DFT results

Crystal & Symmetry & System & Theory & Remark & Result \\
\hline
Sr₃Fe₂SnSe₉ & P-3m1 & - & PBEsol & - & formation energy from the elements -0.72 eV atom⁻¹ \\
Ag₃Cu₃Pt & Cmcm & ε_biax = -0.5% in the (100) plane & PET-OMat-S (machine-learned potential) & - & volume 14.9 Å^3/atom \\
AlGaTe₂ & Cm & ε_biax = -1.5% in the (001) plane & r2SCAN+D3(BJ) & doubtful & me* 0.28 m_0 \\
CuGaSi₂O₆ & R3 & - & HSE06 & - & volume 8.9 Å^3/atom \\
Pt₇NiGe₄ & C2/m & lattice parameters set to Co₇NiGe₄ values & optPBE-vdW & - & theoretical band gap 0.00 eV \\
CsRb₃Gd₄S₈ & R-3m & - & HSE06 & - & volume 28.6 Å^3/atom \\
Ta2VFe3 & R-3m & - & LDA & doubtful & Hill shear modulus 110.3 GPa; aggregate Young's modulus Y (VRH) 292.8 GPa; c11 464.6 GPa; c12 176.2 GPa; c13 199.9 GPa; c33 453.9 GPa \\
Nb3Mo13 & Amm2 & - & MACE-MPA-0 (machine-learned potential) & - & formation energy from the elements -0.06 eV atom⁻¹ \\